Ag boundary self-diffusion along the Σ5 (210)[001] symmetrical tilt GB in fcc Ag | r2SCAN meta-GGA (remark: this method missed its lab check) | formation energy of the Ag vacancy 0.24 eV | formation energy of the Ag self-interstitial 0.31 eV